Calculated properties

Mn3Co (space group Immm) was studied in r2SCAN meta-GGA, where its formation energy equals -0.12 eV/atom.

The neutral Pb vacancy (V_Pb) in SrPbSe₂ (space group No. 123) was studied in r²SCAN+rVV10, where its change of the net moment by a vacancy equals 0.00 μB.

BaNi₂Si₂ (space group No. 63) was studied in r2SCAN meta-GGA, where its shear modulus equals 41 GPa and its Young's modulus equals 102 GPa.

Within r2SCAN meta-GGA, Fe₂Co₅ (203̄) (space group No. 12) is found to have a surface energy of 2.55 J/m2.